Relaxed structures from a DFT study of CH2C adsorbed on Al/Cu-terminated θ-CuAl2(101)

They can include metastable forms and reference structures, such as a clean host or a free molecule. Learned potentials proposed many of the starting structures, and made any amorphous part.

A slab (Al48C2Cu24H2), relaxed in rev-vdW-DF2 with the first 30 atoms held:
76
Lattice="12.0884 0 0 -3.0221 11.6434 0 0 0 22.5" pbc="T T F"
Al 3.979 2.763 6
Al 10.023 2.763 6
Al 0.957 6.644 6
Al 7.001 6.644 6
Al -2.065 10.525 6
Al 3.979 10.525 6
Cu 0 1.254 6.348
Cu 6.044 1.254 6.348
Cu 3.022 5.135 6.348
Cu 9.066 5.135 6.348
Cu 0 9.016 6.348
Cu 6.044 9.016 6.348
Al 0.957 3.626 6.696
Al 7.001 3.626 6.696
Al 3.979 7.507 6.696
Al 10.023 7.507 6.696
Al 0.957 11.388 6.696
Al 7.001 11.388 6.696
Al 2.065 1.235 7.896
Al 8.11 1.235 7.896
Al -0.957 5.116 7.896
Al 5.088 5.116 7.896
Al 2.065 8.997 7.896
Al 8.11 8.997 7.896
Cu 3.022 3.607 8.244
Cu 9.066 3.607 8.244
Cu 0 7.488 8.244
Cu 6.044 7.488 8.244
Cu 3.022 11.369 8.244
Cu 9.066 11.369 8.244
Al 5.072 2.087 8.584
Al 11.137 2.101 8.597
Al 2.053 5.964 8.598
Al 8.086 5.959 8.617
Al -0.969 9.847 8.591
Al 5.075 9.847 8.58
Al 0.976 11.322 9.746
Al 7.005 11.334 9.74
Al 0.971 3.587 9.826
Al 7.003 3.562 9.766
Al 10.023 7.447 9.75
Al 3.994 7.458 9.75
Cu 3.016 2.044 10.143
Cu 9.051 2.049 10.135
Cu 3.02 9.815 10.135
Cu 9.055 9.808 10.128
Cu 0.005 5.916 10.161
Cu 6.004 5.922 10.162
Al 0.983 0.473 10.464
Al 7.005 0.508 10.498
Al 10.034 4.405 10.521
Al 1.023 8.235 10.48
Al 7.017 8.265 10.501
Al 3.824 4.438 10.621
Al 11.088 1.937 11.61
Al 5.046 2.016 11.62
Al 5.076 9.784 11.64
Al 8.116 5.926 11.689
Al -1.015 9.78 11.674
Cu 3.073 0.386 12.014
Cu 9.074 0.441 12.025
Cu 6.057 4.327 12.032
Al 1.922 6.046 12.043
Cu 9.057 8.228 12.03
Cu 3.106 8.255 12.031
Cu -0.039 4.206 12.104
Al 1.639 2.373 12.348
Al 7.696 2.522 12.346
Al -0.952 7.04 12.313
Al 7.729 10.332 12.331
Al 4.7 6.443 12.353
Al 1.714 10.294 12.357
C 0.347 5.901 13.294
C 0.016 4.929 14.218
H 0.775 4.284 14.681
H -0.974 4.868 14.688

A slab (Al48C2Cu24H2), relaxed in rev-vdW-DF2 with the first 30 atoms held:
76
Lattice="12.0884 0 0 -3.0221 11.6434 0 0 0 22.5" pbc="T T F"
Al 3.979 2.763 6
Al 10.023 2.763 6
Al 0.957 6.644 6
Al 7.001 6.644 6
Al -2.065 10.525 6
Al 3.979 10.525 6
Cu 0 1.254 6.348
Cu 6.044 1.254 6.348
Cu 3.022 5.135 6.348
Cu 9.066 5.135 6.348
Cu 0 9.016 6.348
Cu 6.044 9.016 6.348
Al 0.957 3.626 6.696
Al 7.001 3.626 6.696
Al 3.979 7.507 6.696
Al 10.023 7.507 6.696
Al 0.957 11.388 6.696
Al 7.001 11.388 6.696
Al 2.065 1.235 7.896
Al 8.11 1.235 7.896
Al -0.957 5.116 7.896
Al 5.088 5.116 7.896
Al 2.065 8.997 7.896
Al 8.11 8.997 7.896
Cu 3.022 3.607 8.244
Cu 9.066 3.607 8.244
Cu 0 7.488 8.244
Cu 6.044 7.488 8.244
Cu 3.022 11.369 8.244
Cu 9.066 11.369 8.244
Al 5.068 2.094 8.576
Al 11.13 2.097 8.581
Al 2.055 5.954 8.603
Al 8.099 5.957 8.566
Al -1.009 9.84 8.612
Al 5.079 9.858 8.588
Al 0.973 3.562 9.748
Al 7.008 3.56 9.735
Al 3.97 7.442 9.747
Al 10.047 7.424 9.725
Al 0.973 11.33 9.75
Al 6.984 11.357 9.762
Cu 3.023 2.05 10.129
Cu 9.068 2.07 10.128
Cu 6.049 5.902 10.097
Cu 3.032 9.811 10.148
Cu 0.01 5.925 10.154
Cu 8.97 9.801 10.217
Al 0.964 0.516 10.5
Al 7.002 0.581 10.464
Al 3.99 4.414 10.521
Al 10.103 4.351 10.471
Al 0.937 8.262 10.489
Al 6.963 8.223 10.593
Al 5.047 2.058 11.644
Al 8.13 5.794 11.599
Al -0.981 9.816 11.619
Al 11.115 1.998 11.659
Al 2.086 5.864 11.687
Al 4.792 10.024 11.907
Cu 3.077 0.45 12.016
Cu 9.075 0.524 12.024
Cu 0.07 4.29 12.034
Cu 6.06 4.39 12.04
Cu 9.232 8.126 11.982
Cu 2.957 8.16 12.013
Al 1.728 2.543 12.331
Al 7.714 2.596 12.331
Al 5.069 6.782 12.28
Al -1.308 6.323 12.37
Al 1.674 10.293 12.356
Al 7.717 10.395 12.377
C 6.038 8.587 12.466
C 6.974 8.887 13.584
H 7.616 8.062 13.935
H 6.569 9.439 14.447

A slab (Al48C2Cu24H2), relaxed in rev-vdW-DF2 with the first 30 atoms held:
76
Lattice="12.0884 0 0 -3.0221 11.6434 0 0 0 22.5" pbc="T T F"
Al 3.979 2.763 6
Al 10.023 2.763 6
Al 0.957 6.644 6
Al 7.001 6.644 6
Al -2.065 10.525 6
Al 3.979 10.525 6
Cu 0 1.254 6.348
Cu 6.044 1.254 6.348
Cu 3.022 5.135 6.348
Cu 9.066 5.135 6.348
Cu 0 9.016 6.348
Cu 6.044 9.016 6.348
Al 0.957 3.626 6.696
Al 7.001 3.626 6.696
Al 3.979 7.507 6.696
Al 10.023 7.507 6.696
Al 0.957 11.388 6.696
Al 7.001 11.388 6.696
Al 2.065 1.235 7.896
Al 8.11 1.235 7.896
Al -0.957 5.116 7.896
Al 5.088 5.116 7.896
Al 2.065 8.997 7.896
Al 8.11 8.997 7.896
Cu 3.022 3.607 8.244
Cu 9.066 3.607 8.244
Cu 0 7.488 8.244
Cu 6.044 7.488 8.244
Cu 3.022 11.369 8.244
Cu 9.066 11.369 8.244
Al 5.079 2.087 8.594
Al 11.14 2.095 8.621
Al 2.049 5.971 8.566
Al 8.1 5.955 8.588
Al -0.973 9.857 8.571
Al 5.069 9.851 8.575
Al 3.993 7.46 9.748
Al 10.014 7.481 9.703
Al 0.976 11.315 9.743
Al 6.998 11.33 9.731
Al 0.977 3.589 9.826
Al 7.025 3.555 9.762
Cu -0.013 5.937 10.148
Cu 6.047 5.927 10.143
Cu 3.021 9.813 10.132
Cu 9.049 9.806 10.131
Cu 3.019 2.041 10.159
Cu 9.1 2.065 10.189
Al 0.946 0.475 10.473
Al 6.995 0.512 10.507
Al 4.019 4.363 10.519
Al 10.026 4.417 10.466
Al 0.973 8.288 10.478
Al 6.987 8.288 10.502
Al 2.11 5.972 11.529
Al 5.043 2.006 11.688
Al 8.093 5.912 11.672
Al -1.006 9.729 11.659
Al 5.032 9.764 11.67
Al 11.056 1.812 11.786
Cu 3.1 0.347 11.999
Cu 9.015 0.4 12.035
Cu 6.092 4.326 12.033
Cu 3.07 8.211 12.028
Cu 9.026 8.239 12.03
Cu 0.021 4.55 12.096
Al 1.756 2.342 12.338
Al 4.755 6.459 12.34
Al -1.291 6.643 12.269
Al 7.73 10.357 12.324
Al 7.706 2.521 12.354
Al 1.704 10.252 12.364
C 0.027 2.827 13.145
C -0.359 3.782 14.081
H 10.675 3.914 14.354
H 0.351 4.25 14.774

A slab (Al48C2Cu24H2), relaxed in rev-vdW-DF2 with the first 30 atoms held:
76
Lattice="12.0884 0 0 -3.0221 11.6434 0 0 0 22.5" pbc="T T F"
Al 3.979 2.763 6
Al 10.023 2.763 6
Al 0.957 6.644 6
Al 7.001 6.644 6
Al -2.065 10.525 6
Al 3.979 10.525 6
Cu 0 1.254 6.348
Cu 6.044 1.254 6.348
Cu 3.022 5.135 6.348
Cu 9.066 5.135 6.348
Cu 0 9.016 6.348
Cu 6.044 9.016 6.348
Al 0.957 3.626 6.696
Al 7.001 3.626 6.696
Al 3.979 7.507 6.696
Al 10.023 7.507 6.696
Al 0.957 11.388 6.696
Al 7.001 11.388 6.696
Al 2.065 1.235 7.896
Al 8.11 1.235 7.896
Al -0.957 5.116 7.896
Al 5.088 5.116 7.896
Al 2.065 8.997 7.896
Al 8.11 8.997 7.896
Cu 3.022 3.607 8.244
Cu 9.066 3.607 8.244
Cu 0 7.488 8.244
Cu 6.044 7.488 8.244
Cu 3.022 11.369 8.244
Cu 9.066 11.369 8.244
Al 5.082 2.092 8.582
Al 11.105 2.087 8.569
Al 2.033 5.946 8.562
Al 8.123 5.971 8.637
Al 5.043 9.838 8.609
Al -0.971 9.853 8.58
Al 0.97 3.545 9.707
Al 3.987 7.421 9.729
Al 7.005 11.339 9.748
Al 7.013 3.561 9.755
Al 10.056 7.483 9.788
Al 0.952 11.341 9.765
Cu 9.056 2.046 10.134
Cu 3.022 2.053 10.121
Cu -0.012 5.917 10.147
Cu 9.046 9.816 10.13
Cu 6.036 5.922 10.152
Cu 2.939 9.79 10.184
Al 0.988 0.533 10.475
Al 6.998 0.513 10.493
Al 4.059 4.327 10.472
Al 10.024 4.382 10.521
Al 6.931 8.282 10.489
Al 0.948 8.194 10.591
Al 11.095 1.989 11.62
Al 2.082 5.77 11.565
Al 5.058 1.986 11.675
Al 8.083 5.862 11.689
Al 5.011 9.822 11.66
Al -1.273 9.962 11.916
Cu 9.093 0.442 12.02
Cu 3.05 0.487 12.02
Cu 0.029 4.282 11.972
Cu 6.094 4.285 12.036
Cu 3.163 8.136 11.997
Cu 8.943 8.176 11.982
Al 1.692 2.546 12.335
Al 7.742 2.527 12.336
Al -1.236 6.554 12.31
Al 4.7 6.312 12.372
Al 1.581 10.251 12.357
Al 7.691 10.293 12.354
C 0.202 8.74 12.477
C -0.05 7.723 13.524
H 0.835 7.178 13.892
H -0.682 8.041 14.366

A slab (Al48C2Cu24H2), relaxed in rev-vdW-DF2 with the first 30 atoms held:
76
Lattice="12.0884 0 0 -3.0221 11.6434 0 0 0 22.5" pbc="T T F"
Al 3.979 2.763 6
Al 10.023 2.763 6
Al 0.957 6.644 6
Al 7.001 6.644 6
Al -2.065 10.525 6
Al 3.979 10.525 6
Cu 0 1.254 6.348
Cu 6.044 1.254 6.348
Cu 3.022 5.135 6.348
Cu 9.066 5.135 6.348
Cu 0 9.016 6.348
Cu 6.044 9.016 6.348
Al 0.957 3.626 6.696
Al 7.001 3.626 6.696
Al 3.979 7.507 6.696
Al 10.023 7.507 6.696
Al 0.957 11.388 6.696
Al 7.001 11.388 6.696
Al 2.065 1.235 7.896
Al 8.11 1.235 7.896
Al -0.957 5.116 7.896
Al 5.088 5.116 7.896
Al 2.065 8.997 7.896
Al 8.11 8.997 7.896
Cu 3.022 3.607 8.244
Cu 9.066 3.607 8.244
Cu 0 7.488 8.244
Cu 6.044 7.488 8.244
Cu 3.022 11.369 8.244
Cu 9.066 11.369 8.244
Al 5.075 2.082 8.598
Al 11.109 2.078 8.617
Al 2.053 5.966 8.591
Al 8.096 5.965 8.58
Al 5.074 9.85 8.584
Al -0.951 9.864 8.597
Al 7.016 3.577 9.75
Al 3.998 7.44 9.746
Al 10.026 7.453 9.741
Al 0.957 3.565 9.75
Al 7.003 11.325 9.767
Al 0.972 11.35 9.827
Cu -0.012 5.928 10.128
Cu 6.042 5.934 10.136
Cu 3.017 9.806 10.141
Cu 9.05 9.81 10.135
Cu 3.028 2.034 10.16
Cu 9.026 2.041 10.162
Al 0.968 0.523 10.521
Al 4.043 4.354 10.48
Al 10.038 4.384 10.501
Al 0.984 8.236 10.464
Al 7.004 8.271 10.498
Al 6.847 0.558 10.618
Al 8.097 5.902 11.641
Al -1.001 9.7 11.61
Al 5.046 9.779 11.621
Al 11.138 2.045 11.688
Al 2.006 5.9 11.676
Cu 9.079 0.447 12.033
Al 4.942 2.162 12.047
Cu -0.01 4.347 12.029
Cu 6.125 4.372 12.03
Cu 3.076 8.148 12.013
Cu 9.074 8.203 12.025
Cu 2.982 0.322 12.108
Al 2.071 3.16 12.314
Al -1.337 6.45 12.332
Al 1.642 10.137 12.346
Al 7.698 10.286 12.347
Al 7.721 2.563 12.353
Al 4.739 6.415 12.36
C 3.365 2.02 13.297
C 3.032 1.047 14.221
H 3.791 0.403 14.683
H 2.042 0.987 14.69
